DFT results

HSE06 predicts that the (100) surface of CaNi3Sb2 (space group #12) (7.1 Å film) (remark: doubtful: it includes the strain energy of another functional's geometry) has a surface formation energy of 1.12 J/m^2.
mBEEF predicts that the (100) surface of BeAg2SnS4 (space group #121) (13.1 Å film) (remark: doubtful: it includes the strain energy of another functional's geometry) has a surface formation energy of 0.67 J/m^2.
PBEsol gives the (010) surface of Sc3As2S (space group #71) (5.3 Å film) a surface formation energy of 0.75 J/m^2.
r²SCAN predicts that the (010) surface of Cs2In2As2O (space group C2/m) (10.8 Å film) has a surface formation energy of 0.48 J/m^2.
r²SCAN predicts that the (100) surface of ordered In0.8Al0.2As0.4Sb0.6 (space group #44) (4.4 Å film) has a surface formation energy of 0.42 J/m^2.
MACE-MPA-0 (machine-learned potential) predicts that the (10-11) surface of PdCu2Sn4 (space group #166) (11.0 Å film) has a surface formation energy of 0.56 J/m^2.
HSE06 gives the (11-20) surface of SrGaSi (space group #187) (4.2 Å film) (remark: doubtful: it includes the strain energy of another functional's geometry) a surface formation energy of 0.91 J/m^2.
PET-OMat-S (machine-learned potential) predicts that the (100) surface of YNi4Sn6 (space group #121) (10.1 Å film) has a surface formation energy of 0.83 J/m^2.